At the DFT-PBEsol level, Lu2CN2O2 (space group P-3m1, trigonal) shows a density of 7.705 g/cm³, a mean distance to the nearest neighbour of 1.767 Å, a lattice constant a of 3.608 Å, a lattice constant c of 8.068 Å and a mean distance from the Lu site to its 7 nearest neighbours of 2.320 Å.
At the DFT-PBEsol level, the La-Hf-Sc compound La6HfSc2 (space group C2/m, monoclinic) (ordering with C2/m symmetry, 33% of pairs unlike) shows a density of 6.860 g/cm³, a mean distance to the nearest neighbour of 3.377 Å, a lattice constant a of 11.57 Å, a lattice constant b of 10.33 Å, a lattice constant c of 9.880 Å and a β of the conventional cell of 115.3 °.